First-principles data

Task: estimate the RPBE//rev-vdW-DF2 result for Mo(PhEt)2 adsorbed on Mo(321) precovered with 7.8 H per nm² (1.67 nm² cell, PhEt: ethylbenzene) (remark: the same calculation in rev-vdW-DF2 missed its lab check on clean surfaces; an adsorbate's ring lies on the surface, and has nearly left its metal).
Answer: binding energy to the surface (negative if bound) -1.70 eV and adsorption energy difference from the bare surface (positive if weaker) 1.19 eV